compound & space group & functional & result \\
\hline
YSc2MgN & P4/mmm & r²SCAN & Mg-site Vzz -0.11 ×10²¹ V/m²; magnesium electric field gradient (EFG) asymmetry parameter 0.00; magnitude of e²qQ/h at the Mg site 0.511 MHz; highest NQR transition frequency for Mg 0.153 MHz; N-site Vzz -0.14 ×10²¹ V/m²; nitrogen electric field gradient (EFG) asymmetry parameter 0.00 \\
TaPt9Cu2 & P4/mmm & r²SCAN & Ta-site Vzz -3.01 ×10²¹ V/m²; tantalum electric field gradient (EFG) asymmetry parameter 0.00; magnitude of e²qQ/h at the Ta site 231 MHz; highest NQR transition frequency for Ta 49.5 MHz \\
CoIn2SnO6 & R3, No. 146 & r2SCAN+U & Co-site Vzz 9.19 ×10²¹ V/m²; cobalt electric field gradient (EFG) asymmetry parameter 0.00; magnitude of e²qQ/h at the Co site 93.3 MHz; highest NQR transition frequency for Co 20.0 MHz; Sn-site Vzz 2.58 ×10²¹ V/m²; tin electric field gradient (EFG) asymmetry parameter 0.00 \\
SrBiO2I & Cmcm, No. 63 & r²SCAN & Sr-site Vzz 4.81 ×10²¹ V/m²; strontium electric field gradient (EFG) asymmetry parameter 0.42; magnitude of e²qQ/h at the Sr site 35.5 MHz; highest NQR transition frequency for Sr 5.82 MHz; Bi-site Vzz -30.5 ×10²¹ V/m²; bismuth electric field gradient (EFG) asymmetry parameter 0.40 \\
RbAgTcCl6 & P-31c, No. 163 & r2SCAN+rVV10 & Rb-site Vzz -1.83 ×10²¹ V/m²; rubidium electric field gradient (EFG) asymmetry parameter 0.01; magnitude of e²qQ/h at the Rb site 5.90 MHz; highest NQR transition frequency for Rb 2.95 MHz; Ag-site Vzz 2.51 ×10²¹ V/m²; silver electric field gradient (EFG) asymmetry parameter 0.00 \\
Sc3Co2 & P-3m1, No. 164 & r²SCAN & Co-site Vzz -0.22 ×10²¹ V/m²; cobalt electric field gradient (EFG) asymmetry parameter 0.00; magnitude of e²qQ/h at the Co site 2.22 MHz; highest NQR transition frequency for Co 0.476 MHz \\
Sr5Ge2Te2 & Cmce, No. 64 & r2SCAN+rVV10 & Ge-site Vzz 14.9 ×10²¹ V/m²; germanium electric field gradient (EFG) asymmetry parameter 0.05; magnitude of e²qQ/h at the Ge site 70.7 MHz; highest NQR transition frequency for Ge 11.8 MHz; Te-site Vzz 3.35 ×10²¹ V/m²; tellurium electric field gradient (EFG) asymmetry parameter 0.89 \\
C26H29NO6 & P1, No. 1 & r2SCAN+rVV10 & N-site Vzz -4.42 ×10²¹ V/m²; nitrogen electric field gradient (EFG) asymmetry parameter 0.12; magnitude of e²qQ/h at the N site 2.18 MHz; highest NQR transition frequency for N 1.70 MHz \\
K6Cl5F & C2/m & r2SCAN+rVV10 & F-site Vzz 0.057 ×10²¹ V/m²; fluorine electric field gradient (EFG) asymmetry parameter 0.51 \\
zinc manganite & I4_1/a, No. 88 & r2SCAN+U & Zn-site Vzz 0.41 ×10²¹ V/m²; zinc electric field gradient (EFG) asymmetry parameter 0.00; magnitude of e²qQ/h at the Zn site 1.20 MHz; highest NQR transition frequency for Zn 0.359 MHz; Mn-site Vzz -2.72 ×10²¹ V/m²; manganese electric field gradient (EFG) asymmetry parameter 0.78 \\
Zr2CSe & R-3m, No. 166 & r²SCAN & Zr-site Vzz 2.53 ×10²¹ V/m²; zirconium electric field gradient (EFG) asymmetry parameter 0.00; magnitude of e²qQ/h at the Zr site 10.7 MHz; highest NQR transition frequency for Zr 3.22 MHz; C-site Vzz 0.25 ×10²¹ V/m²; carbon electric field gradient (EFG) asymmetry parameter 0.00 \\
SrCu4SbP2 & P4/mmm, No. 123 & r²SCAN & P-site Vzz 3.72 ×10²¹ V/m²; phosphorus electric field gradient (EFG) asymmetry parameter 0.00 \\